DFT results

Calculations on BaPdSe3 in P63/mmc with N12 yield a volume per atom of 25.1 Å^3/atom.